HSE06 gives NiPt2MnFe2 (space group P4mm) (remark: not the ground state; doubtful: it includes the strain energy of another functional's geometry) a ΔHf of -0.41 eV atom⁻¹.
r²SCAN predicts that AuAgSr2Ba2O4F2 (space group Cm) (2 + 2 superlattice) has a ΔHf of -2.51 eV atom⁻¹.
MACE-MPA-0 (machine-learned potential) predicts that Ba2H2O2BrCl (space group P3m1) (1 + 1 superlattice) has a ΔHf of -2.22 eV atom⁻¹.
WC predicts that GeBi2S2Te2 (space group Imm2) (remark: doubtful: it includes the strain energy of another functional's geometry) has a ΔHf of -0.13 eV atom⁻¹.
HSE06 predicts that Cu2As2SeS (space group Pmc2_1) (1 + 1 superlattice) (remark: doubtful: it includes the strain energy of another functional's geometry) has a ΔHf of -0.24 eV atom⁻¹.
r²SCAN gives ZnSnAsP (space group I212121) (1 + 1 superlattice) a ΔHf of -0.26 eV atom⁻¹.
r²SCAN gives Pt4CaSrSb4 (space group P4mm) (1 + 1 superlattice) a ΔHf of -0.82 eV atom⁻¹.
r2SCAN+D4 gives BiLaLiNaSe4 (space group Pm) (2 + 2 superlattice) (remark: doubtful: it includes the strain energy of another functional's geometry) a ΔHf of -1.42 eV atom⁻¹.
MACE-MPA-0 (machine-learned potential) gives Al4IrNiLu2 (space group Amm2) (1 + 1 superlattice) a ΔHf of -0.77 eV atom⁻¹.
rMS-RPBEl gives full-Heusler Fe2MnSi (remark: doubtful: it includes the strain energy of another functional's geometry) a ΔHf of -0.34 eV atom⁻¹.
PBEsol predicts that MnFeCo6Ga4 (space group Cmmm) (2 + 2 superlattice) has a ΔHf of -0.23 eV atom⁻¹.
PBEsol gives AlPdTcTi (space group F-43m) a ΔHf of -0.66 eV atom⁻¹.
AM05 predicts that AgTi3 (space group Pm-3n) (remark: doubtful: it includes the strain energy of another functional's geometry) has a ΔHf of -0.03 eV atom⁻¹.
r²SCAN gives ordered YSn0.5Ge0.5 (space group Amm2) (1 + 1 superlattice) a ΔHf of -0.91 eV atom⁻¹.
r²SCAN gives ScSF (space group P4/nmm) a ΔHf of -3.03 eV atom⁻¹.
BEEF-vdW predicts that Cu2PdPtCo2 (space group P-4m2) (remark: doubtful: it includes the strain energy of another functional's geometry) has a ΔHf of 0.53 eV atom⁻¹.